Calculations on ordered Ti2Mo0.5W0.5Al3 (C2/m) ([010] axis strained uniaxially by +0.8%) with PET-OMat-S (machine-learned potential) (remark: without LO-TO splitting) yield a top zone-centre optical mode of 349 cm^-1.